Compound & Symmetry & Method & Remark & Excess enthalpy over a mechanical mixture of Fm$\bar{3}$m AgCl and Fm$\bar{3}$m AgI [meV/atom] \\
\hline
Ag$_4$ClI$_3$ & Pm$\bar{3}$m & GGA-PBEsol & doubtful: the cell and its end members may not have kept one structure & 16.66 \\